AlSe (P6_3/mmc, hexagonal) by phonons at Γ and the response to a field (r²SCAN+rVV10) → static dielectric constant used in AMSET 7.6, effective polar phonon energy 43 meV